First-principles data

* NbZr<sub>3</sub>C<sub>4</sub> [R-3m], biaxial ε<sub>∥</sub> = +0.5%, (0001) plane: DFT-PBE density of electronic states g(E) within roughly 0.2 eV on either side of the Fermi level 0.273 states/eV per atom, ΔE vs. the undeformed cell 0.930 meV/atom, ⟨σ<sub>∥</sub>⟩ (tension positive) 2.517 GPa
* SnV<sub>2</sub>GeH<sub>2</sub> [Pmm2]: DFT-PBE density of electronic states g(E) within roughly 0.2 eV on either side of the Fermi level 0.546 states/eV per atom